Compound  Space group  System  Method  Remark  Result
As3BIn2  P3m1  -  HISS  -  calculated HOMO-LUMO gap 0.025 eV
intermetallic Sr6PtBi2(10-10)  P-62m  22.9 Å slab  r²SCAN  -  electron work function 2.39 eV
Zr4RhGa  I422  (100) surface, 9.9 Å film  r2SCAN+D3(BJ)+SOC  -  electron work function 3.32 eV
lanthanum nickel germanide (LaNi6Ge4)  P-6m2  neutral nitrogen interstitial, 33-atom simulation cell, with respect to the elemental phases  PET-MAD-S 1.6 (machine-learned potential)  -  formation enthalpy 1.55 eV
intermetallic LaCoAl  Pbcm  -  vdW-DF3-opt1  -  average DOS within approximately ±0.4 eV of the Fermi level 0.778 states/eV per atom
Pb4S4SeSn  Cm  neutral sulfur vacancy (site 1 of 4), supercell size: 30 atoms  HSE06  -  calculated largest E_g near the Fermi energy 0.698 eV; calculated HOMO-LUMO gap 0.698 eV
intermetallic RuCo4Cu9  P-6m2  -  PBEsol  -  average DOS within approximately ±0.4 eV of the Fermi level 0.842 states/eV per atom; spin polarization P close to the Fermi level -45.88 %; largest atomic spin magnetic moment 1.582 μB
Nb2CuSi2  Immm  (100) surface, 7.3 Å film  vdW-DF3-opt1  doubtful: it includes the strain energy of another functional's geometry  surface energy γ 2.59 J m-2